1. Al(CH₃CH(CH₂)CH₃)3F* → Al(CH₃CH(CH₂)CH₃)3* + F* on the Al-terminated RuAl(100) surface: optB88-vdW//rev-vdW-DF2 (remark: this method puts whole depositions too far uphill) ΔE_rxn (species adsorbed separately) 0.48 eV
2. amorphous In-Ga oxide (In:Ga = 1:2), O atom (bonded to 1 In and 2 Ga; 3.21 Å from the defect) at interstitial H (charge +1; as a hydroxyl; nearest metals Ga at 2.5 Å, In at 2.6 Å, Ga at 2.6 Å, In at 2.7 Å and In at 2.9 Å): DFT-r2SCAN (remark: such values missed their lab check; a learned potential made the glass) ¹⁷O quadrupole coupling C_Q (eQV_zz/h) 6.17 MHz, EFG tensor asymmetry 0.10
3. amorphous indium gallium oxide with an atomic In:Ga ratio of 1:1, O atom (of a hydroxyl; neighbours Ga at 2.10 Å (which has 5 O), In at 2.19 Å (6 O), In at 2.28 Å (6 O); H at 0.975 Å; 0.98 Å from the defect) at interstitial H (charge +1; as a hydroxyl; nearest metals In at 2.5 Å, Ga at 2.7 Å, In at 2.7 Å, In at 2.8 Å and Ga at 2.9 Å), 1 eV broadening, energy scale calibrated to ZnO's measured peak: LAK with a full core hole on r²SCAN geometries (remark: such values missed their lab check; a learned potential made the glass) oxygen K-edge photoabsorption onset (defined by σ reaching 0.25 Mb) 533.86 eV, E_centroid (O K-edge XAS, 528–548 eV) 539.40 eV, photon energy hν of the single maximum in the O K-edge photoabsorption cross-section 536.2 eV
4. the reaction Si3H8* → SiH3SiH2* + SiH3* on Si-terminated NiSi2(111) precovered with 7.8 CO per nm², 1.15 nm² cell: r²SCAN+rVV10//rev-vdW-DF2 (remark: the same calculation in rev-vdW-DF2 missed its lab check on clean surfaces' barriers; the layer has a lower arrangement that the search missed; counts from the reactant's rearranged layer; the top may be too high, as its layer is in a higher form than the reactant's; the layer is metastable; only an estimate, as no saddle converged) transition-state energy relative to the gas-phase reactant 1.08 eV, change in transition-state energy from the clean surface, with both energies relative to the gas 0.72 eV
5. vitreous GeSe₂, one He atom: transition-state theory on rev-vdW-DF2 on r²SCAN+rVV10 geometries (remark: not checked against measurements; a learned potential made the glass; uncertain by an order of magnitude or more; a real film may be far more permeable) common logarithm of the infinite-dilution permeability in mol m⁻¹ s⁻¹ Pa⁻¹ at T = 25 °C (median of 5 supercells) -18.7, common logarithm of the infinite-dilution permeability in mol m⁻¹ s⁻¹ Pa⁻¹ at T = 200 °C (median of 5 supercells) -16.7, common logarithm of the infinite-dilution permeability in mol m⁻¹ s⁻¹ Pa⁻¹ at T = 400 °C (median of 5 supercells) -15.6
6. silanol-terminated SiO₂(101) in the α-cristobalite structure, α_OH = 4.9 OH/nm² (single silanols only), reaction O-Co(iPr-amd)* + H2O → O-Co(OH)* + HiPr-amd (co-reactant's ligand exchange; following O-H* + Co(iPr-amd)2 → O-Co(iPr-amd)* + HiPr-amd; the grafted Co is bonded to one O and one OH of the surface; iPr-amd = N,N'-diisopropylacetamidinato), 1.63 nm² cell: transition-state theory on r²SCAN+rVV10 (remark: this method missed its lab check on barriers; a lower path may exist; the products lie above the transition state; the reference surface isn't in its lowest form; the reference surface relaxed to a lower form) lg(k/s⁻¹), adsorbed state → TS, at 100 °C 10.6, lg(k/s⁻¹), adsorbed state → TS, at 200 °C 11.1, lg(k/s⁻¹), adsorbed state → TS, at 300 °C 11.4, lg(k/s⁻¹), adsorbed state → TS, at 400 °C 11.6
7. rutile SnO₂ (space group #136), Y-for-Sn substitution (Y_Sn), net spin 1 μB at charge 0 and 0 μB at charge -1: DFT-HSE06 (remark: such barriers missed their lab check, and real ones can be far lower) ΔE_b for electron capture, q = 0 (classical, from potential energy curves along the configuration coordinate) 0.19 eV
8. amorphous In-Ga-Zn-O (In:Ga:Zn = 1:3:6), O atom (bonded to 1 Ga and 3 Zn at 1.86 to 2.04 Å), defect-free, quenched sample 5: r²SCAN with semicore states (remark: such values missed their lab check; a learned potential made the glass) ¹⁷O quadrupole coupling C_Q (eQV_zz/h) -1.19 MHz